Li$_2$NbO$_6$Ta (No. 1) by HSE06 (remark: doubtful: it includes the strain energy of another functional's geometry) -> mixing energy relative to LiTaO$_3$ and LiNbO$_3$ in the P-1 structure 0.860 meV/atom